Simulation summary

compound & symmetry & system & method & remark & result \\
\hline
CuInCr$_4$Te$_8$ & F$\bar{4}$3m, #216 & - & DFT-r2SCAN & - & formation enthalpy -0.4 eV/atom \\
GaAlSb$_2$ & P$\bar{4}$m2, #115 & - & r²SCAN+rVV10 & - & computed band gap 0.7 eV \\
Ag$_8$Al & P$\bar{3}$1m, #162 & - & DFT-r2SCAN & - & formation enthalpy 0.0 eV/atom \\
Sr$_3$AlSbO$_7$ & I4mm, #107 & - & DFT-HSE06 & - & formation enthalpy -2.6 eV/atom \\
SrCaCoN2 & C2/m & - & Boltzmann equation in r²SCAN & without scattering by spins & lattice thermal conductivity anisotropy ratio κ$_{max}$/κ$_{min}$ at room temperature (BTE, r2SCAN) 1.30; smallest principal value of the lattice thermal conductivity tensor at room temperature from the Boltzmann transport equation with r²SCAN 3.98 W m⁻¹ K⁻¹; direction-averaged lattice contribution to the thermal conductivity at room temperature from Boltzmann transport theory at the r2SCAN level 4.53 W m⁻¹ K⁻¹ \\
Li3Ir2In3 & R3m & - & r²SCAN+rVV10 & - & average volume per atom 16 Å³ per atom \\
Mg$_2$NiNb$_2$O$_8$ & C2/c, #15 & - & r²SCAN+U, with HSE06's ε∞ & - & ε$_s$ 15 \\
D022 NbPd3 & I4/mmm & - & DFT-r2SCAN & - & net magnetization 0.0 μB/atom \\
Sc2GeI2 & R-3m & - & r²SCAN+rVV10 & - & r2SCAN-BTE phonon thermal conductivity at room temperature, maximised over all directions 8.07 W m⁻¹ K⁻¹ \\
SrMn$_2$F$_6$ & P$\bar{3}$1m, #162 & (10$\bar{1}$1) surface & r²SCAN+U & - & ionization potential (IP) 5.7 eV \\
imiterite (Ag$_2$HgS$_2$) & - & - & rev-vdW-DF2 & - & formation enthalpy -0.1 eV/atom \\
La$_4$Cu$_3$Sb$_8$ & I$\bar{4}$2m, #121 & - & DFT-r2SCAN & - & ρ 7.18 g/cm³; ΔE vs. competing phases -3 meV atom⁻¹; crystal binding energy relative to isolated atoms 4.06 eV/atom; total DOS at the Fermi energy 0.35 per eV per atom \\